{"formula": "AlB2N3", "sg": "Cm", "case": "pressure: 2 GPa", "xc": "mBJ", "mean electron effective mass [m_e]": 1.04}
{"formula": "InGa5Sc2N8", "sg": "P-42m", "xc": "r²SCAN", "mean electron effective mass [m_e]": 0.24}
{"formula": "HfTiO4", "sg": "Cmmm", "case": "(001)-plane biaxial strain: -0.8%", "xc": "PBEsol", "mean electron effective mass [m_e]": 0.98}
{"formula": "PtHfS4", "sg": "P2/m", "case": "(100)-plane biaxial strain: -1.2%", "xc": "rev-vdW-DF2", "mean electron effective mass [m_e]": 0.42}